At the HSE06 level, the (11-20) surface of CaZnAsH (R-3m) (4.1 Å film) shows a calculated Eg of 2.70 eV.

At the r²SCAN level, the (010) surface of RbO2F2 (C2/m) (6.6 Å film) shows a calculated Eg of 0.00 eV.

At the HSEsol level, scandium nickel aluminum germanide (Sc₂NiAl₄Ge₂) (I4/mmm, no. 139) shows a calculated Eg of 0.00 eV.

According to HSE06, a (100) film of RbIn4I5 (about 11 Å thick ({310} on the underlying cubic axes), with Li for the outermost In) has a calculated Eg of 2.61 eV.

At the WC level, the (100) surface plane of LaFeCN (P4/nmm, no. 129) (film 9.0 angstroms in thickness) shows a calculated Eg of 0.00 eV.

At the PBEsol level, the (001) surface of Cs2BaI4 (C2/m) (9.3 Å film) shows a calculated Eg of 3.32 eV.

At the r²SCAN level, the (001) surface of AuInTe2 (I-42m) (20.7 Å film) shows a calculated Eg of 1.53 eV.

At the HISS level, scandium rhodium platinum boride (Sc₂Rh₄Pt₂B) (I4/mmm, no. 139) shows a calculated Eg of 0.00 eV.

According to HSE06, the (101) surface plane of calcium tantalum germanide (CaTaGe) (P4/nmm, no. 129) (film 3.6 angstroms in thickness) has a calculated Eg of 0.00 eV.

According to HSE06, Ag₃Al intermetallic (C2/m, no. 12) has a calculated Eg of 0.00 eV.

At the HSE06 level, the (100) surface of Sr2Pd (I4/mcm) (3.7 Å film) shows a calculated Eg of 0.00 eV.

At the MVS level, In₂Sn₇ intermetallic (P3̄1m, no. 162) shows a calculated Eg of 0.00 eV.

At the HSE06 level, indium silver bismuth antimonide (In₂Ag₄BiSb) (Amm2, no. 38) shows a calculated Eg of 0.00 eV.

According to HSE06, the (112̄0) surface plane of Hg₂Zn₂S₃Te (P3m1, no. 156) (film 8.1 angstroms in thickness) has a calculated Eg of 1.82 eV.

According to HSE03, the (100) surface of CaFeO2Cl (C2/m) (9.4 Å film) (remark: not the ground state) has a calculated Eg of 1.87 eV.

At the HSE06 level, the (110) surface of HfTa5Mo4 (P4/mmm) (9.1 Å film) shows a calculated Eg of 0.00 eV.